Q: What does r2SCAN give for the O–N complex (O_{i}–N_{Si}) in Si-I (charge -1, C1 symmetry, local vibrational mode: the 2nd highest of 4)?
A: The harmonic frequency is 779 cm-1, the vibrational wavenumber in the harmonic approximation using a cell with 64 sites and a single k point is 765 cm-1 and the localised-mode wavenumber in the harmonic approximation for ¹⁵N rather than ¹⁴N on the defect's N site is 759 cm-1.

Q: What does rev-vdW-DF2//r2SCAN+rVV10 give for the reaction [C2F3O2]* + HfCl4 → Cl* + [C2F3O2]HfCl3* at a full inhibitor layer of CF3COOH (bound by CF3COOH + OH* → C2O2F3* + H2O; 4.2 per nm²), less one molecule per cell, on OH-terminated amorphous HfO2 (6.7 OH nm⁻²) (surface cell area 1.19 nm²) (remark: not checked against measurements; one patch of a glass that a learned potential made)?
A: The E(adsorbed products) − E(separated reactants) is -0.21 eV.

Task: estimate the r2SCAN+rVV10 result for the etch step (*O)3Si(OH) + HF(g) → (*O)2SiF(OH) + *OH (HF breaking the Si-O back bond) on amorphous SiO2 (4.1 OH/nm²) (Si site with initial Si–O bond lengths of 1.60, 1.63, 1.64 and 1.64 Å, cell area 1.45 nm²) (remark: one patch of a glass that a learned potential made; one site of one small amorphous model; the surface is metastable, as it has a lower form).
Answer: QTAIM charge of the reacting O atom in the transition state -1.58 e, QTAIM charge of the reacting Si atom in the transition state 3.33 e, QTAIM charge of the reacting F atom in the transition state -0.82 e and QTAIM charge of the reacting H atom in the transition state 0.68 e

Q: What does LAK on r2SCAN geometries give for a Ga atom (bonded to 4 O; 3.28 Å from the defect) at interstitial H (charge -1; as H on metal; nearest metals Ga at 1.6 Å, Zn at 2.0 Å, Zn at 2.4 Å, Ga at 3.1 Å and Zn at 3.1 Å) in a-InGaZnO4 model prepared by cooling at 3 K/ps (remark: such values missed their lab check; a learned potential made the glass; usually not the lowest form at this charge; the sign means little, as η is near 1)?
A: The nuclear quadrupole coupling constant C_Q of ⁷¹Ga is -24.1 MHz.

Task: estimate the r2SCAN result for Co at the coincidence interface of Cu(111) with cubic (3C) SiC(111) terminated by Si (substitutional at the most loosely packed Cu site, 0.72 nm² per solute, 13:9 supercell matching, rotation 13.9°, in-plane strain in SiC of -1.4% and -1.4%) (remark: not checked against measurements; an idealized interface, with no sites tried inside the SiC).
Answer: impurity segregation energy with respect to the substitutional position in bulk Cu (negative = attractive) -0.07 eV

Task: estimate the transition-state theory on rev-vdW-DF2//r2SCAN+rVV10 result for tetrakis(dimethylamido)hafnium adsorbed on a full inhibitor layer of butylphosphonic acid (bound by BuPO3H2 + OH* → PC4H10O3* + H2O; 5.4 per nm²), less one molecule per cell, on OH-terminated amorphous Al2O3 (7.2 OH nm⁻²) (10 Pa gas pressure, 1.11 nm² cell) (remark: not checked against measurements; one patch of a glass that a learned potential made; the reference layer relaxed to a lower form; the slab has a lower form; with estimated vibrations).
Answer: log10 of the equilibrium fractional coverage of the molecular (non-dissociated) precursor state at 250 °C, ignoring its reactions -8.5

Task: estimate the rev-vdW-DF2 result for the surface reaction CH2C(C)CH2O_ads → CH2C(C)CHO_ads + H_ads on single-crystal Ru(10-15) (remark: this method missed its lab check).
Answer: activation energy from the adsorbed reactant 0.73 eV

Task: estimate the PBEsol at r2SCAN's lattice result for the H–Mg complex (H_{i}–Mg_{Si}) in beta-Si3N4 (No. 176) (charge -1, C1 symmetry, local vibrational mode: the 3rd highest of 3 found about its light atoms, mostly of atoms other than the defect's H, in a phonon gap) (remark: its lab check passed, but had no case like this; further local modes may be missing; may lie within the host's longitudinal optical band).
Answer: harmonic frequency 760 cm-1

Task: estimate the optB88-vdW//rev-vdW-DF2 result for the reaction MoCp2Cl2* + Si* → MoCp2Cl* + SiCl* on Mo(110) (remark: this method puts whole depositions too far uphill).
Answer: reaction energy E_rxn, non-interacting separate adsorbates -2.26 eV

Q: What does PBE0-D3(BJ)/SMD//B3LYP-D4 give for the aqueous oxidation of the Si-H bond of Si(OSiH3)3-H (a cluster model of silicon's native oxide) by H2O2 with H3O⁺ (3 additional explicit water molecules, 1 M preassociated etchant, stepwise oxidation) (remark: this method missed its lab check)?
A: The ΔG‡ at 25 °C (maximum rise in G from the reactants or any prior minimum) is 108.8 kJ mol⁻¹ and the log10 k (Eyring, per bond, k in s⁻¹, 25 °C, 1 M preassociated etchant) is -6.3.

Task: estimate the PBEsol result for perovskite-type SrSnO3 (monodomain (001) epilayer at 0 K, 0% equibiaxial strain, Pnma, pseudocubic a ≤ b, fixed-strain boundary conditions) (remark: not checked against measurements).
Answer: secant permittivity along the film normal between ±1 MV/cm 16.6, out-of-plane induced polarization at 1 MV/cm 1.38 μC/cm² and stored energy density at an out-of-plane field of 1 MV/cm 0.69 J/cm³